First-principles data

1. BiLiOSe (P4/nmm, tetragonal), -0.75% biaxial strain in the (001) plane: DFT-PBEsol lowest optical phonon at the zone centre (negative if imaginary) 54.35 cm⁻¹, mean electronic relative permittivity 8.841, long-wavelength refractive index (mean over directions) 2.973